First-principles data

Calculations on C8H12CuN6O4 [P-1] with r2SCAN+rVV10 yield a ΔEf of -0.14 eV atom⁻¹.
With DFT-r2SCAN, we obtain for Cu₁₁Sr [I4₁/amd, tetragonal] a ΔEf of -0.01 eV atom⁻¹.